DFT results

formula & case & functional & remark & result \\
\hline
tetragonal (P42/nmc) HfO2 with C on 1.56% of the anion sites and compensating vacancies on 1.56% of the O sites & stress-free, Hf32CO62 cell & DFT-PBEsol & not checked against measurements; the tetragonal cell is distorted, and is tetragonal only on average & calculated energy band gap (counting any defect levels) 3.12 eV \\
monolayer Ga2SeTe2 in the α-In2Se3 structure with atomic sequence Te–Ga–Se–Ga–Te from bottom to top & relaxed from a polar start, fourfold metal below and sixfold above & DFT-PBEsol & not checked against measurements; another form is lower than the polar one & calculated energy band gap 0.57 eV \\
Pca2₁ ZrO2 with 6.25% In on cation sites, compensated by vacancies on 1.56% of O sites & (111) film at 0% biaxial strain, one quasi-random Zr30In2O63 cell, uniform polarization reversal with the polar and spacer layers swapping roles & HSE06 on r2SCAN+rVV10 geometries & - & calculated energy band gap (at the transition state) 5.13 eV \\
layered hexagonal phase of AlN containing zinc at 16.7% and hafnium at 16.7% of the cation sites, constrained to stay flat & clamped to the wurtzite phase's (0001) plane at +1% biaxial strain, one quasi-random Al32Zn8Hf8N48 cell & HSE06 on r2SCAN+rVV10 geometries & this method missed its lab check & calculated energy band gap (counting any defect levels) 2.05 eV \\
(Ga, V) co-doped monoclinic Hf0.5Zr0.5O2 (P21/c) with 9.38% Ga and 9.38% V on the cation sites & stress-free, one quasi-random Hf13Zr13Ga3V3O64 cell & HSE06 on r2SCAN+rVV10 geometries & not checked against measurements & calculated energy band gap (counting any defect levels) 3.47 eV \\
layered hexagonal (held flat) GaN with Ca on 16.7% of the cation sites and Si on 16.7% of the cation sites & clamped to the wurtzite phase's (0001) plane at +2% biaxial strain, one quasi-random Ga32Ca8Si8N48 cell & HSE06 on r2SCAN+rVV10 geometries & this method missed its lab check & calculated energy band gap (counting any defect levels) 2.36 eV \\
Sc,H-codoped polar orthorhombic ZrO2 (Pca2₁) with Sc on 6.25% of cation sites and H on 3.12% of anion sites & stress-free, one quasi-random Zr30Sc2O62H2 cell & HSE06 on r2SCAN+rVV10 geometries & not checked against measurements & calculated energy band gap (counting any defect levels) 5.40 eV \\
(Sc, Mo) co-doped monoclinic ZrO2 (P21/c) with 12.5% Sc and 6.25% Mo on the cation sites & stress-free, one quasi-random Zr26Sc4Mo2O64 cell & DFT-HSE06 & not checked against measurements & calculated energy band gap (counting any defect levels) 3.19 eV \\